First-principles data

Within r²SCAN+U+rVV10, spinel nickel germanate is found to have a volume of 9.9 Å³/atom.
Within r²SCAN, Nb5V2Si (I4/mcm, tetragonal) is found to have a volume of 16.4 Å³/atom.
Within r²SCAN+rVV10, Cs3ZrTeBr5 (Cmmm, orthorhombic) is found to have a volume of 40.9 Å³/atom.
Within r²SCAN+rVV10, K2AgInP2 (Ibam, orthorhombic) is found to have a volume of 24.9 Å³/atom.
Within r²SCAN+U, Ba2NiO3 (Immm) is found to have a volume of 17.3 Å³/atom.
AgGa2Si2AsP4 (P1, triclinic) was studied in r²SCAN, where its volume equals 20.2 Å³/atom.
Within r²SCAN+rVV10, NaCaSnBrCl4 (P2_1/c, monoclinic) is found to have a volume of 26.4 Å³/atom.
VReS4 (Pmma, orthorhombic) was studied in r²SCAN+rVV10, where its volume equals 17.3 Å³/atom.